Computed values

crystal; symmetry; method; result
CsGd3Na2S6; C2/m; r2SCAN meta-GGA; net magnetic moment μ 1.8 Bohr magnetons per atom
Al5CuRu4; P-6m2; HSE06 hybrid DFT; volume 14 Å³/atom